DFT results

- Cs5H4Br(110) [C2/m, #12], 13.0 Å thick layer: r2SCAN+D3(BJ) electron affinity 0.41 eV
- InAlBi2 [I-42d], (110) surface, 4.6 Å film: sX-LDA electron affinity 3.78 eV
- InAl2NAs2(010) [Cm, #8], 7.5 Å thick layer: LDA electron affinity 4.06 eV
- CuInTe2 (copper indium ditelluride) [Pmn21, #31], (100)-oriented surface, 8.8 Å thick layer: r2SCAN electron affinity 3.97 eV
- ordered PbS0.75Se0.25(010) [P21/m, #11], 6.3 Å thick layer: PBEsol electron affinity 3.97 eV
- SrInN(100) [P4/nmm, #129], 7.7 Å thick layer: HSE06 (remark: doubtful: this k-mesh is coarse for a metal) electron affinity 3.08 eV
- CuO2Br(11-20) [R-3m, #166], 6.3 Å thick layer: HISS (remark: doubtful) electron affinity 6.15 eV
- CaBiO2I [Cmcm], (110) surface, 15.7 Å film: PBEsol electron affinity 2.30 eV